First-principles data

Compound	Space group	Functional	Volume [Å³/atom]
Cs2Pt3Te2Se2	Fmm2, No. 42	DFT-PBE	34.0
Ba3Sr2CaO6	Pmm2, No. 25	DFT (r2SCAN)	18.9